DFT results

crystal; symmetry; system; theory; result
cubic GaSnBi₂; Fm3̄m; -; LAK; density of states within about 0.2 eV of the Fermi level 0.695 states/eV per atom
tetragonal V₅S₄; I4/m; uniaxially strained by -0.5% along [001]; DFT-PBEsol; "density of states within about 0.2 eV of the Fermi level 0.610 states/eV per atom; energy relative to the unstrained cell 0.282 meV/atom; uniaxial stress, positive in tension -1.244 GPa"
AuCu3-type LuPd₃; -; -; rev-vdW-DF2; "density of states within about 0.2 eV of the Fermi level 0.620 states/eV per atom; mean Fermi velocity 3.988 10⁵ m/s; shear modulus (Hill average) 66.31 GPa; Young's modulus (Hill average) 173.6 GPa; elastic constant C11 213.0 GPa; elastic constant C12 121.1 GPa"
monoclinic WMo₃; P2₁/m; -; DFT (LDA); density of states within about 0.2 eV of the Fermi level 0.887 states/eV per atom
tetragonal ZrNi₂As₂; I4/mmm; -; DFT-PBEsol; "density of states within about 0.2 eV of the Fermi level 0.521 states/eV per atom; elastic constant C11 212.0 GPa; elastic constant C12 124.8 GPa; elastic constant C13 131.4 GPa; elastic constant C33 178.9 GPa; elastic constant C44 -1.73 GPa"
trigonal In₃LaAs₂; P3̄m1; lattice fixed to that of Li₃LaAs₂; DFT-PBEsol; density of states within about 0.2 eV of the Fermi level 0.564 states/eV per atom
orthorhombic SrCaInN; Cmcm; -; DFT-r2SCAN; density of states within about 0.2 eV of the Fermi level 0.284 states/eV per atom
Al2CS; R-3m; -; optB88-vdW; density of states within about 0.2 eV of the Fermi level 0.052 states/eV per atom
orthorhombic NiPtAgCuAl₄; Pmm2; -; DFT-r2SCAN; density of states within about 0.2 eV of the Fermi level 0.256 states/eV per atom
Y2Co4Si3P; P4mm; +2% uniaxial strain along [110]; DFT-r2SCAN; "density of states within about 0.2 eV of the Fermi level 0.484 states/eV per atom; spin polarisation near the Fermi level 30.10 %; largest spin moment on one atom 0.702 μB; energy relative to the unstrained cell 3.441 meV/atom; uniaxial stress, positive in tension 2.932 GPa"
trigonal Y₂AsSb; P3m1; under 3 GPa; N12-SX; density of states within about 0.2 eV of the Fermi level 0.123 states/eV per atom
Ta2Co6B; Fm-3m; spins ferromagnetic; DFT (LDA); density of states within about 0.2 eV of the Fermi level 0.759 states/eV per atom
Sc6AlGaO2; Fmmm; -1.5% uniaxial strain along [010], other dimensions held; DFT-HSE06; "density of states within about 0.2 eV of the Fermi level 0.402 states/eV per atom; energy relative to the unstrained cell 2.795 meV/atom; uniaxial stress, positive in tension -3.649 GPa"
tetragonal LuNiGa₅; P4/mmm; -; MS-B86bl; density of states within about 0.2 eV of the Fermi level 0.363 states/eV per atom
orthorhombic ZrCoNiZn; F222; biaxial ε∥ = -3%, (110) plane; MS0; "density of states within about 0.2 eV of the Fermi level 0.594 states/eV per atom; mean Fermi velocity 3.564 10⁵ m/s"
tetragonal NdPd₂Ge₂; I4/mmm; -; DFT-PBEsol; "density of states within about 0.2 eV of the Fermi level 2.111 states/eV per atom; spin polarisation near the Fermi level 66.86 %; largest spin moment on one atom 3.079 μB"
rhombohedral perovskite LaNiO₃; -; -; vdW-DF3-opt1; density of states within about 0.2 eV of the Fermi level 0.410 states/eV per atom
tetragonal Nb₂VW₃; P4/mmm; -; rev-vdW-DF2; density of states within about 0.2 eV of the Fermi level 0.695 states/eV per atom
trigonal BaRuGeO₆; P312; -; TASK; "density of states within about 0.2 eV of the Fermi level 0.408 states/eV per atom; spin polarisation near the Fermi level 99.99 %; largest spin moment on one atom 1.505 μB"
tetragonal Sc₅Pt₄Sn; P4/mmm; uniaxially strained by +0.8% along [100]; DFT-PBEsol; density of states within about 0.2 eV of the Fermi level 0.646 states/eV per atom
tetragonal BaPd₂Si₂; P4/nmm; -; r2SCAN+SOC; density of states within about 0.2 eV of the Fermi level 0.509 states/eV per atom
IrAgCu2Al4; P3m1; +1.6% uniaxial strain along [0001], other dimensions held; DFT-PBEsol; "density of states within about 0.2 eV of the Fermi level 0.235 states/eV per atom; energy relative to the unstrained cell 2.938 meV/atom; uniaxial stress, positive in tension 3.809 GPa"
tetragonal CsCd₄N₂As; P4/mmm; lattice fixed to that of CsZn₄N₂As; DFT-PBEsol; density of states within about 0.2 eV of the Fermi level 0.170 states/eV per atom
tetragonal Ga₅N₄P; I4̄m2; biaxial ε∥ = +1%, (001) plane; SG4; "density of states within about 0.2 eV of the Fermi level 0.048 states/eV per atom; energy relative to the unstrained cell 1.369 meV/atom; mean in-plane stress, positive in tension 1.895 GPa"